First-principles data

Mn substituting for Al at the coincidence interface of RuAl(110) with Si-terminated 3C-SiC(111), one solute atom per 1.64 nm², matched at 13:20 surface cells, rotated by 16.1°, SiC strained by 0.8% and -1.3% by PBEsol (remark: not checked against measurements; an idealized interface, with no sites tried inside the SiC) => segregation energy from a substitutional site in bulk RuAl (negative if bound) (most stable site) -0.01 eV
amorphous In-Ga-Zn-O (In:Ga:Zn = 2:1:3), O atom (bonded to 2 In, 1 Ga and 1 Zn at 1.95 to 2.49 Å), quenched sample no. 3, free of defects by r2SCAN (remark: such values missed their lab check; a learned potential made the glass; the sign means little, as η is near 1) => quadrupole coupling C_Q of ¹⁷O 2.95 MHz, field-gradient asymmetry η 0.93